Simulation summary

CuTh2AsN2 [P6_3/mmc], temperature: 300 by r2SCAN => largest principal value of the r2SCAN BTE lattice thermal conductivity tensor at 300 K 4.30 W m-1 K-1, lowest directional κ_L at 300 K (r2SCAN) 1.82 W m-1 K-1, ratio of the largest to the smallest principal lattice thermal conductivity at 300 K calculated with r2SCAN 2.4, Tr(κ_L)/3 of the isotopically pure material at 300 K (BTE, r2SCAN functional) 3.48 W m-1 K-1, mean fractional phonon linewidth ⟨Γ/ω⟩ at T = 300 K from r²SCAN 3.9 %, fractional contribution of intermode tunnelling to κ_ph at T = 300 K from the phonon Boltzmann equation in r2SCAN 4 %
half-Heusler LiAlGe by r2SCAN => calculated density 3.33 g/cm3, decomposition energy (negative if stable) -153 meV atom⁻¹, cohesive energy (E_coh) 3.37 eV/atom
MoPo2Se2 [P-6m2] by r²SCAN+rVV10 => calculated density 8.32 g/cm3, decomposition energy (negative if stable) 141 meV atom⁻¹, cohesive energy (E_coh) 3.58 eV/atom, N(E_F) 0.35 per eV per atom
Rh3Zn2Al2 [I4/mmm] by r2SCAN => magnetization M 0.00 μB per atom
KBaCoH6 [F-43m] by HSE06 => theoretical direct gap E_g^dir 4.35 eV
Cs2SrPbF6 [I4/m] by r²SCAN+rVV10 => average volume per atom 21.4 Å3/atom
NaAgI2 [Pmn2_1] by r2SCAN => magnetization M 0.00 μB per atom
K2Zn(CN)4 [Fd-3m] by r2SCAN => theoretical band gap 6.56 eV
LiZn2BS4 [Pmn21] by r²SCAN, at 0 K, by one route => P_s 68.2 μC/cm2
BeUO4 [Cmcm] by HSE06 => theoretical band gap 3.74 eV
HgHfCl4 [C2/c] by optB86b-vdW => calculated density 4.66 g/cm3, decomposition energy (negative if stable) 51 meV atom⁻¹
CaPt6B4 [P-3m1] by r²SCAN+rVV10 => calculated density 12.34 g/cm3, decomposition energy (negative if stable) 97 meV atom⁻¹, cohesive energy (E_coh) 6.23 eV/atom, N(E_F) 0.28 per eV per atom
Bi2Po [P-3m1] by r2SCAN => width of the hyperbolic energy window 0.00 eV, chroma C* 3, CIELAB L* 90, CIELAB a* -1, colour coordinate b* -2, α_sol (flat surface) 30 %
AgZn2InS4 [I-42m] by r2SCAN => magnetization M 0.00 μB per atom
MgGe2As2S2 [R-3m] by r²SCAN+rVV10 => calculated density 4.11 g/cm3, decomposition energy (negative if stable) 13 meV atom⁻¹, cohesive energy (E_coh) 3.78 eV/atom
LiMg2Sn2 [I4/mmm], wavelength: 300, thickness: 10 by PBE, from the optical spectrum => plasma frequency of the conduction electrons 7.46 eV
Hf2In5 [P4/mbm] by a learned potential, harmonic, on a structure that the potential relaxed and DFT didn't => lowest zone-center optical phonon frequency (MLIP, imaginary shown as negative) 50 1/cm, MLIP highest zone-center phonon frequency without the non-analytical correction 179 1/cm, lowest phonon frequency at cell-doubling wavevectors from a machine-learning potential (negative if imaginary) 33 1/cm, wavenumber of the largest imaginary mode from a machine-learned force field (written as negative, 0 if absent) 0 1/cm, upper limit of the phonon spectrum predicted by an ML potential 179 1/cm, ⟨ω_ph⟩ (ML potential) 111 1/cm
rhombohedral perovskite mercury titanate [R-3c] by r²SCAN+rVV10 => magnetization M 0.00 μB per atom
Li2PtH4 [I4/mmm] by r²SCAN+rVV10 => incompressibility 37 GPa
Sr2CoTaO6 [Fm-3m] by r²SCAN+U => magnetization M 0.00 μB per atom
Pb2(CN2)S [C2/m] by r²SCAN+rVV10 => average volume per atom 19.1 Å3/atom
sulvanite copper niobium selenide [P-43m] by r2SCAN => E_f -0.61 eV/atom
CdZnGe2O6 [R3] by an optimally tuned hybrid with spin-orbit coupling => theoretical band gap 4.49 eV
lithium peroxide [Pmmn] by r²SCAN, of the electrons alone, at long wavelengths => RI 1.656, birefringence magnitude 0.312
Ag2MgI4 [I-42m] by r²SCAN+rVV10 => average volume per atom 36.4 Å3/atom
PdCuH2 [P4/mmm] by r2SCAN => calculated density 8.96 g/cm3, decomposition energy (negative if stable) 110 meV atom⁻¹, cohesive energy (E_coh) 3.13 eV/atom, N(E_F) 0.19 per eV per atom
Li2ZnGa3 [R-3m] by r2SCAN => calculated density 4.74 g/cm3, decomposition energy (negative if stable) 89 meV atom⁻¹, cohesive energy (E_coh) 2.38 eV/atom, N(E_F) 0.27 per eV per atom
RbTa(PO4)2 [C2/m] by r²SCAN+rVV10 => magnetization M 0.00 μB per atom
CaNbO3(OH) [Pc] by r²SCAN, of the electrons alone, at long wavelengths => RI 2.051, birefringence magnitude 0.180
ScHICl [Cmc2_1] by HSE06+D3 => E_f -1.51 eV/atom
CsScI3 [P6_3/mmc] by r²SCAN+rVV10 => average volume per atom 39.3 Å3/atom
HgIn [P-3m1] by r²SCAN+rVV10 => calculated density 10.41 g/cm3, cohesive energy (E_coh) 1.69 eV/atom, N(E_F) 0.357 per eV per atom